[PBEsol] SrMnTeO6 (space group P312), (11-20) surface, 10.2 Å thick film: largest single-site spin moment (m_max) = 2.468 Bohr magnetons
[LDA] Ba2F2BrI (space group P4mm), S substitutional on Br, 1-in-4 replacement (remark: doubtful: differences from other cells or methods may come from unequal k-meshes, smearings or other settings): largest single-site spin moment (m_max) = 0.424 Bohr magnetons
[LDA] FeZrBr6 (space group C2/m): largest single-site spin moment (m_max) = 3.333 Bohr magnetons
[HSE12s] MnPdTe4, slab cut parallel to the (010) plane, thickness ≈ 8 Å, indexed as {11-20} in the underlying hexagonal cell, Fe substituted for the outermost Mn: largest single-site spin moment (m_max) = 4.099 Bohr magnetons